Compound & Space group & System & Functional & Remark & Result \\
\hline
PdSiW & Pnma & - & SCAN+rVV10 & doubtful: it relaxed to a cell whose proportions differ from the given one's by over 8% & density of states N(E) averaged over approximately E_F ± 0.4 eV 0.444 states/eV per atom \\
AlCoLa & C2/m & (010) surface plane, 4.4 Å thick film & r²SCAN & - & average nearest-neighbor distance 2.317 Å; distance between the top and bottom atomic planes of the slab 3.294 Å; min. internuclear distance 2.229 Å \\
Al2As3B & I-4m2 & neutral point defect As_B, 30 atoms/cell & HSE06 & - & calculated energy gap between occupied and unoccupied states 0.401 eV \\
SrHg3 & P63/mmc & - & r²SCAN & - & formation energy per atom -0.47 eV per atom \\
BiGe3Sc8Te4 & R-3m & point defect Si_Ge, 1-in-6 replacement & HSE06 & - & substitutional energy 0.36 eV \\
GaIn2Sb3 & P2_1 & neutral point defect Sb_Ga, supercell size: 24 atoms, reference: pure elements & PBEsol & doubtful & E_f 1.41 eV \\
S2Se2SnZr & C2/m & atomically thin sheet, 3-layer & HSE06+D3 & - & cleaving energy 0.22 J/m2 \\
AlB2-type B2Nb & - & neutral point defect V_B, supercell size: 24 atoms, chemical potential limit: Nb-rich & PBEsol & - & E_f -0.66 eV \\